## LiScTi2O6 (space group Pmc2_1), neutral Ti-on-Sc antisite, pure-element reservoirs, 40-atom supercell
hybrid DFT (HSE06) results
energy of formation: 2.0 eV